ωB97M-V//ωB97X-D3(BJ) run on the gas-phase dissociative electron attachment e⁻ + SiMeEt → SiEt⁻ + CH3 (remark: not checked against measurements) finished: thermodynamic threshold (T = 0 K) = 2.47 eV
ωB97M-V//ωB97X-D3(BJ) run on gas-phase ion-pair formation e⁻ + HfCl3(OMe) → HfCl3⁻ + OCH3⁺ (rearranged) + e⁻ (remark: not checked against measurements) finished: thermodynamic threshold (T = 0 K) = 11.18 eV
r2SCAN-D4//ωB97X-D3(BJ) run on gas-phase ion-pair formation e⁻ + Ru(CO)3(NMe3) → Ru(CO)3⁻ + NMe3⁺ + e⁻ (remark: not checked against measurements) finished: thermodynamic threshold (T = 0 K) = 7.12 eV
CCSD(T)//ωB97X-D3(BJ) run on gas-phase electron-impact dissociative ionization e + MnOBr → MnO⁺ + Br + 2e (remark: not checked against measurements) finished: thermodynamic threshold (T = 0 K) = 11.77 eV
r2SCAN-D4//ωB97X-D3(BJ) run on the gas-phase dissociative electron attachment e⁻ + MoH2Cl3 → MoHCl3 + H⁻ (remark: not checked against measurements) finished: thermodynamic threshold (T = 0 K) = 1.21 eV
CCSD(T)//ωB97X-D3(BJ) run on gas-phase dissociative ionization e⁻ + AlMe(O2CH) → AlMe⁺ + O2CH + 2 e⁻ (remark: not checked against measurements) finished: thermodynamic threshold (T = 0 K) = 12.15 eV
r2SCAN-D4//ωB97X-D3(BJ) run on gas-phase DEA reaction CClBr + e⁻ → CBr + Cl⁻ (remark: not checked against measurements) finished: thermodynamic threshold (T = 0 K) = -0.15 eV
r2SCAN-D4//ωB97X-D3(BJ) run on gas-phase ion-pair formation e⁻ + TeCl(NMe2) → TeCl⁻ + NMe2⁺ + e⁻ (remark: not checked against measurements; a ground state's spin is unsure; the ion is taken intact, though it has a lower isomer) finished: thermodynamic threshold (T = 0 K) = 8.16 eV